DFT results

Zr₅Si₃(0001) on an AgScSe₂(0001) substrate | r2SCAN+rVV10 (remark: this method failed a lab check: work of separation) | separation work: 2.40 J m-2
LuIr₂(110)/La₂Zr₂O₇(110) Schottky contact | r2SCAN+rVV10 with HSE06 band edges (remark: this method failed a lab check: a barrier's change between two metals on one substrate) | Schottky barrier to the conduction band: 1.94 eV | Schottky barrier to the valence band: 3.61 eV
AlAs(110)–TiN interface | r²SCAN | interfacial energy σ: 1.94 J m-2
Ta(110) on a KNdS₂(101̄4) substrate | r2SCAN+rVV10 (remark: this method failed a lab check: work of separation) | separation work: 1.41 J m-2
LaCd(100) on a BaZrO₃(100) substrate | r2SCAN+rVV10 | minimum distance across the interface d_min: 2.64 Å | interface dipole barrier: 0.957 eV
Pt(111)/TeO₃(112̄0) Schottky contact, fit 2 | r2SCAN+rVV10 with HSE06 band edges (remark: this method failed a lab check: a barrier's change between two metals on one substrate) | Schottky barrier to the conduction band: -0.0604 eV | Schottky barrier to the valence band: 3.21 eV
NiS(112̄0) on a P(010) substrate | r2SCAN+rVV10 | minimum distance across the interface d_min: 2.17 Å
Al₀.₆₂₅Ga₀.₃₇₅As₀.₅Sb₀.₅/InₓGa₁₋ₓAs (x = 0.5) heterojunction grown on InP(001) | HSE06 + SOC | CBO (In₀.₅Ga₀.₅As relative to Al₀.₆₂₅Ga₀.₃₇₅As₀.₅Sb₀.₅): -1.00 eV | VBO (Al₀.₆₂₅Ga₀.₃₇₅As₀.₅Sb₀.₅ relative to In₀.₅Ga₀.₅As): 0.0940 eV | theoretical bandgap of Al₀.₆₂₅Ga₀.₃₇₅As₀.₅Sb₀.₅: 1.56 eV | theoretical bandgap of In₀.₅Ga₀.₅As: 0.652 eV
tetragonal BaTiO₃(100) on a ScPtSb(100) substrate | r2SCAN+rVV10 | separation work: 1.08 J m-2 | minimum distance across the interface d_min: 2.00 Å | interface dipole barrier: -0.331 eV
La₂Sn₂O₇(100) on a ZnAs(100) substrate | r2SCAN+rVV10 | separation work: 0.918 J m-2 | minimum distance across the interface d_min: 1.93 Å | interface dipole barrier: -0.0154 eV
vertical AlOCl/BiClTe heterostructure of monolayers | HSE06 with r2SCAN's spin-orbit shift | theoretical bandgap of BiClTe: 1.54 eV | theoretical bandgap of AlOCl: 7.51 eV
I4/mcm CoSn2(110) on Fm-3m K2Pt(111) | r2SCAN+rVV10 (remark: this method failed a lab check: work of separation) | separation work: 1.27 J m-2
Er(101̄0) on an Al₅C₃N(0001) substrate | r2SCAN+rVV10 (remark: this method failed a lab check: work of separation) | separation work: 1.46 J m-2
MgBe₂N₂(0001) on a Si(111) substrate | r2SCAN+rVV10 | minimum distance across the interface d_min: 1.81 Å
Ni alloyed with Na (T = 600 K) | r²SCAN | Gibbs energy of GB segregation: -0.896 eV | E_seg,min: -1.01 eV | solute misfit volume: 5.85 Å3
AlGaAs₂(100) [zincblende (110)] on a Ca₂SnO₄(010) substrate, fit 3 | r2SCAN+rVV10 | separation work: 2.20 J m-2 | minimum distance across the interface d_min: 1.78 Å | interface dipole barrier: 0.107 eV